First-principles data

Q: What does DFT (r2SCAN) give for KBiO3(0001) surface (P6_322)?
A: The surface energy γ is 0.22 J m⁻².

Task: estimate the r2SCAN+rVV10 result for the (100) surface of LiMgSb (P42/mmc).
Answer: surface energy γ 0.63 J m⁻²

Q: What does r2SCAN+rVV10 give for 1T-TaSe2(0001) surface?
A: The surface energy γ is 0.20 J m⁻².

Task: estimate the DFT (r2SCAN) result for NaSnP(0001) surface (P6_3mc).
Answer: surface energy γ 0.45 J m⁻²

Task: estimate the DFT (r2SCAN) result for Ba4ZnInNb2O12(102) surface (P4/mmm).
Answer: surface energy γ 1.01 J m⁻²

Q: What does DFT (PBEsol) give for La2Ni2S(10-17) surface (R-3m) (no spin)?
A: The surface energy γ is 1.08 J m⁻².

Task: estimate the DFT (r2SCAN) result for NdFe2Si2(105) surface (I4/mmm).
Answer: surface energy γ 1.66 J m⁻²

Q: What does DFT (PBEsol) give for LiPt5Cu3(0001) surface (P-3m1)?
A: The surface energy γ is 1.12 J m⁻².

Task: estimate the DFT (r2SCAN) result for Na3AuO2(110) surface (P4_2/mnm).
Answer: surface energy γ 0.41 J m⁻²

Task: estimate the DFT (r2SCAN) result for FeCu2Al2(107) surface (I4/mmm).
Answer: surface energy γ 1.87 J m⁻²

Q: What does DFT (r2SCAN) give for MnNiSn(112) surface (Cmcm)?
A: The surface energy γ is 1.18 J m⁻².

Task: estimate the DFT (r2SCAN) result for Pd8Zn3Al4Ge(110) surface (Pm-3m).
Answer: surface energy γ 1.21 J m⁻²

Q: What does DFT (r2SCAN) give for the (010) surface of Ti2Co3Ni3 (Pmmm)?
A: The surface energy γ is 2.66 J m⁻².

Task: estimate the DFT (r2SCAN) result for La4IrO7(111) surface (C2/m).
Answer: surface energy γ 0.88 J m⁻²

Task: estimate the DFT (r2SCAN) result for Ni13Pt11(105) surface (I4/mmm).
Answer: surface energy γ 2.02 J m⁻²

Q: What does DFT (LDA) give for La2Pt6Si(0001) surface (R-3m)?
A: The surface energy γ is 1.19 J m⁻².

Task: estimate the DFT (r2SCAN) result for Zr2Ge(112) surface (I4/mcm).
Answer: surface energy γ 1.96 J m⁻²

Task: estimate the DFT (r2SCAN) result for WO3(102) surface (P2_1/c).
Answer: surface energy γ 0.53 J m⁻²

Q: What does DFT (r2SCAN) give for the (11-26) surface of CaSi(BO3)2 (R-3)?
A: The surface energy γ is 0.92 J m⁻².

Q: What does r2SCAN+rVV10 give for ordered Mg0.5Cd0.5S(110) surface (I-42d)?
A: The surface energy γ is 0.68 J m⁻².

Task: estimate the DFT (r2SCAN) result for 8H-ZnS(11-20) surface.
Answer: surface energy γ 0.54 J m⁻²

Task: estimate the DFT (r2SCAN) result for Cs4BaCaH8(001) surface (P4/nmm).
Answer: surface energy γ 0.09 J m⁻²

Q: What does DFT (r2SCAN) give for Nb4MoGe5Sb5(001) surface (P4/n)?
A: The surface energy γ is 0.87 J m⁻².

Task: estimate the DFT (r2SCAN) result for NaSr2Co8Al6Ge2(001) surface (P4/mmm).
Answer: surface energy γ 0.24 J m⁻²

Q: What does DFT (r2SCAN) give for the (0001) surface of TiNb13ReB30 (P-6m2)?
A: The surface energy γ is 2.54 J m⁻².

Task: estimate the DFT (r2SCAN) result for the (051) surface of Y5Ni10Al2 (Imm2) (no spin).
Answer: surface energy γ 1.62 J m⁻²

Q: What does DFT (r2SCAN) give for BaTi4O9(012) surface (Pmmn)?
A: The surface energy γ is 0.82 J m⁻².

Task: estimate the DFT (r2SCAN) result for ordered In0.5Al1.5Te3(0001) surface (P3_1) (remark: may be polar).
Answer: surface energy γ 0.46 J m⁻²

Q: What does DFT (r2SCAN) give for Ba4BiAuGa6Se10S6(012) surface (Pm) (remark: perhaps lowered by a distortion)?
A: The surface energy γ is 0.36 J m⁻².

Task: estimate the r2SCAN+rVV10 result for VGaAl2(101) surface (I-4m2).
Answer: surface energy γ 2.08 J m⁻²

Q: What does DFT (r2SCAN) give for YGe2(021) surface (Cmcm)?
A: The surface energy γ is 0.89 J m⁻².

Q: What does DFT (r2SCAN) give for the (031) surface of Hf2TaO2N (Amm2)?
A: The surface energy γ is 2.01 J m⁻².